Calculated properties

| Crystal | Symmetry | Case | Method | Remark | Work function [eV] |
|---|---|---|---|---|---|
| Ru3Ir3Co | R3m | (11-20) surface, 4.0 Å film | r²SCAN | doubtful | 4.6 |